First-principles data

Compound  Symmetry  System  Functional  PBEsol equilibrium volume [Å³ per atom]  PBEsol formation enthalpy ΔHf at 0 K [eV per atom]
Cs2Ce(PO4)2  P-3m1  compare: mixture  GGA-PBEsol  20.12  -2.635